compound  space group  case  method  result
cubic Ta  No. 229  Hf_Ta at a ⟨100⟩-type edge dislocation, Burgers vector b = ⟨100⟩, ξ = ⟨011⟩, glide on (011), linear defect density of 1 per 9.3 Å  DFT-PBEsol  shortest interatomic distance to Hf in the bulk crystal 2.89 Å; Löwdin partial charge of Hf in bulk material -0.05 e
cubic Si  No. 227  undissociated screw dislocation with interstitial Hf at its core,, Burgers vector 1/2⟨110⟩, line along ⟨110⟩, core structure: glide set, reconstructed with a double period, one defect per 15.4 Å of line  DFT-r2SCAN  shortest bond length of Hf at the dislocation core in the 0 charge state 2.60 Å; Löwdin charge on Hf at the dislocation core in charge state 0 0.42 e; distance r from the core center, most stable site, charge state 0 1.8 Å; excess Voronoi cell volume in the defect-free core at its preferred segregation site (charge state 0) 2.9 %